r²SCAN+U predicts that monoclinic CsMnGa₂(PO₄)₃·2H₂O in C2/c has a site moments (Mn) of 4.19 μB.
r2SCAN predicts that Mg4CdIn3 in P4/mmm has a mean Bader charge (Mg) of 1.42 e, a mean Bader charge (Cd) of -1.52 e and a mean Bader charge (In) of -1.39 e.
r2SCAN predicts that monoclinic In₅Sn₄Bi₂ in C2/m has a permittivity at 633 nm (ε1) of -38 and a permittivity at 633 nm (ε2) of 19.
r2SCAN predicts that ScMn4Si2 in P42/mnm has a quadrupole coupling size (Mn) of 21.9 MHz, a highest NQR line (Mn) of 6.17 MHz, a field gradient Vzz (Si) of 2.50 ×10²¹ V/m² and a field gradient's asymmetry (Si) of 0.40.
r2SCAN predicts that Y3BiO7 in P-1 has a distance to the next valence band of 0.00 eV.
r²SCAN+rVV10 gives orthorhombic La₂USe₅ in Pnma a mean Bader basin volume (La) of 21.4 Å³, a mean Bader basin volume (U) of 20.2 Å³ and a mean Bader basin volume (Se) of 29.5 Å³.
r²SCAN+U+rVV10 predicts that rhombohedral NiS₂O₆ in R3 has a bulk modulus of 28 GPa.
r2SCAN gives BaIrZn3 in Imma a states at the Fermi level of 0.37 per eV per atom.
r2SCAN gives BaInSn3 in Cmcm an interband ε2 (0.5 eV) of 35, an interband ε2 (0.75 eV) of 15, an interband ε2 (1 eV) of 16, an interband ε2 (1.25 eV) of 17, an interband ε2 (1.5 eV) of 19 and an interband ε2 (2 eV) of 24.
r2SCAN gives Ca2Pt4ZnSi3 in P-4m2 a plasma frequency of 4.66 eV, a rms Fermi velocity of 5.65 ×10⁵ m/s, a resistivity times mean free path of 13.3 ×10⁻¹⁶ Ω m², a lowest plasma frequency of 3.50 eV, a highest plasma frequency of 5.14 eV and a resistivity times mean free path along best axis of 10.7 ×10⁻¹⁶ Ω m².
r2SCAN predicts that monoclinic Zr₅NbN₆ in C2/m has a states at the Fermi level of 0.33 per eV per atom.
r2SCAN gives Y4InGaO in Cmcm a colour CIELAB (L*) of 74, a colour CIELAB (a*) of 4, a colour CIELAB (b*) of 5 and a colour CIELAB (C*) of 6.
r2SCAN gives trigonal HfZrBiP in P3̄m1 a states at Fermi level with spin-orbit coupling of 0.24 per eV per atom.
r2SCAN predicts that trigonal TiTa₃V₈ in P3m1 has a mean interband ε2 from 800 to 2500 nm of 51.
HSE06 predicts that monoclinic Na₂AlRh₂O₆ in C2/m has a calculated band gap of 1.98 eV.
r²SCAN+rVV10 gives monoclinic LiScBr₄ in P2/m a formation energy of -1.87 eV/atom.